| Compound | Space group | Functional | Result |
|---|---|---|---|
| K2Ga2Se3 | C2/m, monoclinic | r²SCAN+rVV10 | mean Bader charge (K) 0.80 e; mean Bader charge (Ga) 0.75 e; mean Bader charge (Se) -1.03 e |
| Ti3AuCN | P-3m1, trigonal | DFT (r2SCAN) | mean Bader charge (Ti) 1.65 e; mean Bader charge (Au) -1.16 e; mean Bader charge (C) -1.94 e; mean Bader charge (N) -1.87 e |
| La2B4O9 | P-1 | DFT (r2SCAN) | mean Bader charge (La) 2.25 e; mean Bader charge (B) 2.43 e; mean Bader charge (O) -1.58 e |
| KTiVCl6 | C2/c, monoclinic | r²SCAN+U+rVV10 | mean Bader charge (K) 0.88 e; mean Bader charge (Ti) 1.93 e; mean Bader charge (V) 1.46 e; mean Bader charge (Cl) -0.71 e |
| Sr2Ru3O10 | P-1, triclinic | DFT (r2SCAN) | mean Bader charge (Sr) 1.69 e; mean Bader charge (Ru) 2.15 e; mean Bader charge (O) -0.98 e |
| Y2ScInN | P4/mmm, tetragonal | DFT (r2SCAN) | mean Bader charge (Y) 1.52 e; mean Bader charge (Sc) 1.42 e; mean Bader charge (In) -2.38 e; mean Bader charge (N) -2.10 e |
| Cs2ZnSiO4 | Cmc21 | DFT (r2SCAN) | mean Bader charge (Cs) 0.86 e; mean Bader charge (Zn) 1.29 e; mean Bader charge (Si) 3.29 e; mean Bader charge (O) -1.58 e |
| Zr3Ni2RuGa3 | P-62m, hexagonal | DFT (r2SCAN) | mean Bader charge (Zr) 1.54 e; mean Bader charge (Ni) -1.25 e; mean Bader charge (Ru) -1.09 e; mean Bader charge (Ga) -0.35 e |
| NdNi2P2 | I4/mmm, tetragonal | DFT (r2SCAN) | mean Bader charge (Nd) 1.58 e; mean Bader charge (Ni) -0.01 e; mean Bader charge (P) -0.78 e |
| Sr3Tl5 | Cmcm, orthorhombic | DFT (r2SCAN) | mean Bader charge (Sr) 1.35 e; mean Bader charge (Tl) -0.81 e |
| SrMn(CO3)2 | R-3 | r²SCAN+U | mean Bader charge (Sr) 1.71 e; mean Bader charge (Mn) 1.63 e; mean Bader charge (C) 2.36 e; mean Bader charge (O) -1.34 e |
| ilmenite-type TlSbO3 | R-3, rhombohedral | r²SCAN+rVV10 | mean Bader charge (Tl) 0.77 e; mean Bader charge (Sb) 3.03 e; mean Bader charge (O) -1.27 e |
| Pb2AtBr3 | P3m1 | r²SCAN+rVV10 | mean Bader charge (Pb) 1.11 e; mean Bader charge (At) -0.42 e; mean Bader charge (Br) -0.60 e |
| Ba6Cu11F34 | P-1 | r²SCAN+U | mean Bader charge (Ba) 1.76 e; mean Bader charge (Cu) 1.42 e; mean Bader charge (F) -0.77 e |
| ZrCuP | P4/nmm | DFT (r2SCAN) | mean Bader charge (Zr) 1.35 e; mean Bader charge (Cu) 0.10 e; mean Bader charge (P) -1.46 e |
| Mn2(PO4)3 | R-3, rhombohedral | r²SCAN+U | mean Bader charge (Mn) 2.17 e; mean Bader charge (P) 3.90 e; mean Bader charge (O) -1.34 e |
| Tl3VCl6 | P21/c | r²SCAN+U+rVV10 | mean Bader charge (Tl) 0.76 e; mean Bader charge (V) 1.79 e; mean Bader charge (Cl) -0.68 e |
| Cu3GeSeS3 | Cm, monoclinic | DFT (r2SCAN) | mean Bader charge (Cu) 0.56 e; mean Bader charge (Ge) 1.23 e; mean Bader charge (Se) -0.57 e; mean Bader charge (S) -0.78 e |
| CaSb | P-62m, hexagonal | r²SCAN+rVV10 | mean Bader charge (Ca) 1.41 e; mean Bader charge (Sb) -1.41 e |
| Y2RuGe | P2_1/m, monoclinic | DFT (r2SCAN) | mean Bader charge (Y) 1.54 e; mean Bader charge (Ru) -1.78 e; mean Bader charge (Ge) -1.30 e |
| La2RuAuN | P4/mmm | DFT (r2SCAN) | mean Bader charge (La) 1.57 e; mean Bader charge (Ru) -0.30 e; mean Bader charge (Au) -1.36 e; mean Bader charge (N) -1.48 e |
| Ta2WBe2 | P4/mbm, tetragonal | DFT (r2SCAN) | mean Bader charge (Ta) 0.66 e; mean Bader charge (W) -1.22 e; mean Bader charge (Be) 0.36 e |
| BaPdScSe3 | P21/m | r²SCAN+rVV10 | mean Bader charge (Ba) 1.42 e; mean Bader charge (Pd) -0.04 e; mean Bader charge (Sc) 1.79 e; mean Bader charge (Se) -1.06 e |
| NbNi2B2 | Cmc2_1, orthorhombic | DFT (r2SCAN) | mean Bader charge (Nb) 1.56 e; mean Bader charge (Ni) -0.19 e; mean Bader charge (B) -0.59 e |